Calculated properties

Q: What does r2SCAN+rVV10 give for the etch step (*O)2SiCl2 + HCl(g) → (*O)SiCl3 + *OH (HCl breaking the Si-O back bond; once the site has reacted with 1 HCl) on α-cristobalite SiO2(101) slab terminated with Cl at an areal density of 4.9 nm⁻² (periodic slab with a lateral area of 1.63 nm²)?
A: The outward supercell dipole with surface-bound products minus that of the starting surface is 0.18 e Å.